Simulation summary

r2SCAN run on Al occupying Si sites at the coincidence-lattice interface of tetragonal WSi2(110) against N-terminated TiN(111), solute at the most open of the Si sites, 0.71 nm² of interface per solute, matching 4:9 surface unit cells, rotated 0.2°, TiN at 1.2% and 0.4% strain (remark: not checked against measurements; an idealized interface, with no sites tried inside the TiN) finished: energy change on moving the solute from a substitutional site in bulk WSi2 to the segregation site = -0.05 eV
r2SCAN run on Ru replacing W at the (114)[1-10] STGB in C11b WSi2, solute on the W site 0.6 Å away from the interface plane, boundary area of 0.82 nm² per solute atom (remark: not checked against measurements) finished: energy change on moving the solute from a substitutional site in bulk WSi2 to the segregation site = -0.87 eV
RPBE run on Co substituting for Si at the coincidence interface of tetragonal WSi2(110) with Si-terminated 3C-SiC(111), A = 0.71 nm² per solute, coincidence lattice of 4:9 surface meshes, azimuthal rotation 0.2°, SiC strained by -1.7% and -2.5% (remark: not checked against measurements; an idealized interface, with no sites tried inside the SiC) finished: solute segregation energy to the energetically preferred site from a substitutional site in bulk WSi2 (negative if bound) = -1.27 eV